Computed values

Within PET-MAD-S 1.6+D3(BJ) (machine-learned potential), SrRu₂O₆ [P3̄1m] (-3% biaxial strain parallel to (0001)) is found to have a lowest optical phonon at the zone centre (negative if imaginary) of 104.3 cm⁻¹. Rh2CuAl [Fm-3m] was studied in PET-OMat-S (machine-learned potential), where its lowest optical phonon at the zone centre (negative if imaginary) equals 168.5 cm⁻¹. Within DFT-HSE06, Zr₂N₂Te [P6₃/mmc] (-2% biaxial strain parallel to (0001)) is found to have a lowest optical phonon at the zone centre (negative if imaginary) of 69.60 cm⁻¹. Sc2SeTe [R-3m] was studied in HISS, where its lowest optical phonon at the zone centre (negative if imaginary) equals 118.2 cm⁻¹.